We ran transition-state theory on RPBE with PBEsol's prefactor on a homoepitaxial Cu adatom at a close-packed step of Cu(100), Ru solute atoms sitting in every other site of the step edge (remark: the same calculation in r2SCAN+rVV10 missed its lab check on barriers; the added element's arrangement is assumed) and found that its hop frequency per pathway for crossing the descending step at 25 °C is 840 s⁻¹, its hop frequency per pathway for crossing the descending step at 100 °C is 73000 s⁻¹, its hop frequency per pathway for crossing the descending step at 250 °C is 1.2e+07 s⁻¹ and its hop frequency per pathway for crossing the descending step at 400 °C is 2e+08 s⁻¹.
When a homoepitaxial Mo adatom at a close-packed step of Mo(110), Bi solute atoms sitting in every other site of the step edge is calculated with transition-state theory on RPBE with r2SCAN+rVV10's prefactor (remark: the same calculation in r2SCAN+rVV10 missed its lab check on barriers; the adatom is metastable, as it's lower once it enters or rearranges the surface; the added element's arrangement is assumed), the hop frequency per pathway for crossing the descending step at 25 °C is 5.9e-23 s⁻¹, the hop frequency per pathway for crossing the descending step at 100 °C is 7.2e-16 s⁻¹, the hop frequency per pathway for crossing the descending step at 250 °C is 8.5e-08 s⁻¹ and the hop frequency per pathway for crossing the descending step at 400 °C is 0.0025 s⁻¹.
We ran transition-state theory on RPBE with r2SCAN+rVV10's prefactor on a single Ag adatom at an A step (with a square microfacet) of Ag(111) (remark: the same calculation in r2SCAN+rVV10 missed its lab check on barriers) and found that its hop frequency per pathway for crossing the descending step at 25 °C is 1e+07 s⁻¹, its hop frequency per pathway for crossing the descending step at 100 °C is 1.1e+08 s⁻¹, its hop frequency per pathway for crossing the descending step at 250 °C is 1.7e+09 s⁻¹ and its hop frequency per pathway for crossing the descending step at 400 °C is 7.5e+09 s⁻¹.
When Rh/Rh(111), single adatom at a B-type step with alternating Rh and Mg edge atoms is calculated with transition-state theory on RPBE with PBEsol's prefactor (remark: the same calculation in r2SCAN+rVV10 missed its lab check on barriers; the adatom is metastable, as it's lower once it enters or rearranges the surface; the added element's arrangement is assumed), the hop frequency per pathway for crossing the descending step at 25 °C is 1.6e-05 s⁻¹, the hop frequency per pathway for crossing the descending step at 100 °C is 0.046 s⁻¹, the hop frequency per pathway for crossing the descending step at 250 °C is 410 s⁻¹ and the hop frequency per pathway for crossing the descending step at 400 °C is 64000 s⁻¹.